First-principles data

DFT-r2SCAN predicts that W substituting for Ti in TiCr2 [Fd-3m] (1 in 8) has a DOS within ~0.4 eV of EF of 0.575 states/eV per atom.

optB88-vdW predicts that Ga on the Si site in ε-FeSi-type nickel monosilicide (12.5% Ga-doped) has a DOS within ~0.4 eV of EF of 0.328 states/eV per atom.